First-principles data

When BaSrNiSbO6 [F-43m] (+2% biaxial strain in the (001) plane) is calculated with GGA-PBEsol (remark: doubtful: the average over energy may be far from the value at the Fermi level itself, and can even change the other way), the density of states within about 0.2 eV of the Fermi level is 0.235 states/eV per atom.
We ran MS-PBEl on ordered Sr0.5Ca0.5La2O4 [Amm2, #38] and found that its calculated band gap is 3.00 eV.